First-principles data

K₄HCl₃ (space group Pm3̄m) by PBEsol => mean electron effective mass 0.96 m_e
GaB₂N₂P (space group I4̄m2), (001)-plane biaxial strain: +3.6%, cell clamped out of plane by LDA (remark: doubtful) => mean electron effective mass 0.42 m_e
InAl₂P₂Sb (space group I4̄m2) by rSCAN => mean electron effective mass 0.38 m_e
magnesium selenide (space group Cmc2₁) by vdW-DF-C09 => mean electron effective mass 0.19 m_e
rock-salt CaSe (space group Fm-3m) by PBEsol => mean electron effective mass 0.37 m_e
rock-salt calcium telluride (space group Fm3̄m) by PBEsol => mean electron effective mass 0.33 m_e
cubic cadmium telluride, P = 4 GPa by PW91 => mean electron effective mass 0.07 m_e; vs experimental value: CdTe (zincblende, F-43m) at ambient pressure: electron mass 0.1 m_e (300 K)
GaAl₂N₃ (space group I4/mmm) by revTPSS => mean electron effective mass 0.46 m_e
ferroelectric LiNbO3 (space group R3c), at 8 GPa by PBEsol => mean electron effective mass 1.05 m_e
LiScS₂ (space group R3̄m), P = 2 GPa by LDA => mean electron effective mass 0.49 m_e
AlBP₂ (space group P4̄m2), P = 10 GPa by r2SCAN => mean electron effective mass 0.44 m_e
antifluorite lithium selenide, +1.5% biaxial strain parallel to (001) by PBEsol => mean electron effective mass 0.38 m_e
AlBN₂ (space group P4̄m2), shear strain of +3% between the [001] and [100] directions by TPSS => mean electron effective mass 0.41 m_e
zinc-blende AlAs (space group F-43m), -2.4% biaxial strain in the (110) plane by WC (remark: doubtful: the result may have an error that comes from the set-up or the analysis) => mean electron effective mass 0.31 m_e; vs experimental value: unstrained AlAs (F-43m): electron mass 0.71 m_e (low temperature)
potassium sulfide (space group Fm3̄m) by PBEsol => mean electron effective mass 0.35 m_e
zinc-blende aluminum phosphide (space group F4̄3m), P = 8 GPa by WC => mean electron effective mass 0.30 m_e
InB₃N₄ (space group P4̄3m) by PBE+D3(BJ) => mean electron effective mass 0.90 m_e
lithium fluoride (space group Fm3̄m), +0.5% strain applied along the [001] axis by PBEsol (remark: doubtful) => mean electron effective mass 0.88 m_e
Cs₄HF₃ (space group Pm3̄m) by PBEsol => mean electron effective mass 0.63 m_e
delta-HAlO₂ (space group Pmn2₁), (001)-plane biaxial strain: +3%, cell clamped out of plane by PBE+D3(BJ) => mean electron effective mass 0.37 m_e
hexagonal sodium antimonide (space group P6₃/mmc), (0001)-plane biaxial strain: +2%, cell clamped out of plane by LDA => mean electron effective mass 0.06 m_e
BeZn3S4 (space group P-43m) by rSCAN => mean electron effective mass 0.25 m_e
2H-CuGaO2 (space group P63/mmc) by PBEsol => mean electron effective mass 0.48 m_e
sodium indate (space group R3̄m), -2.25% uniaxial deformation along [0001], cell otherwise fixed by PBEsol => mean electron effective mass 0.28 m_e
cubic perovskite CsCaBr3 (space group Pm-3m) by PBE => mean electron effective mass 0.34 m_e
fluorite calcium fluoride, (001)-plane biaxial strain: -3%, cell clamped out of plane by PBEsol => mean electron effective mass 0.55 m_e
B₂AsSb (space group R3m) by PBE => mean electron effective mass 0.30 m_e
InAlP₂ (space group P4̄m2), +1.6% biaxial strain parallel to (100) by GLLB-SC => mean electron effective mass 0.33 m_e
half-Heusler TiCoSb (space group F-43m) by GLLB-SC => mean electron effective mass 1.64 m_e
HfSiC₂ (space group R3m), -1.2% biaxial strain parallel to (0001) by SCAN (remark: doubtful) => mean electron effective mass 0.60 m_e
TiSi₂C₃ (space group I4̄m2), (001)-plane biaxial strain: +3%, cell clamped out of plane by PBE (remark: doubtful) => mean electron effective mass 0.32 m_e
InAl₃P₄ (space group P4̄m2), cell parameters taken from InGa₃P₄ by LDA => mean electron effective mass 0.32 m_e